Compound; Case; Functional; Remark; Result
clean (110)-oriented RuAl surface; "surface Ru atom (bonded to 6 Al and 4 Ru, and to 2 C and Co of the adsorbate; 0.1 Å above the adsorbate-free surface's top heavy atom) beside reacted dicobalt hexacarbonyl tert-butylacetylene (split into C10H9Co2O4 (on Al and Ru), 2 × CO (on Ru) and H (on Ru)), coverage 1.00 per nm²"; RPBE ΔSCF on r²SCAN+rVV10 geometries; "its lab check passed, but had no case like this; its calibration, in a metal, may not carry over; other products may be lower"; Ru 3d5/2 core-electron binding energy (CEBE) from E_F on a scale anchored to one measured line 279.39 eV
Ru(0001)-p(2×2)-O (θ = 1/4, hcp sites); "surface Ru atom (bonded to 2 H, O and 9 Ru; 1.1 Å below the adsorbate-free surface's top heavy atom) beside reacted SiH3(NMe2) (split into C2H7NSi (on Ru) and 2 × H (on Ru)), coverage 0.99 per nm²"; PBEsol ΔSCF on r²SCAN+rVV10 geometries; "its lab check passed, but had no case like this; other products may be lower"; "Ru 3d5/2 core-electron binding energy (CEBE) from E_F on a scale anchored to one measured line 279.97 eV; ruthenium 3d5/2 core-electron binding energy shift (ΔCEBE) from the same level in the substrate -0.02 eV"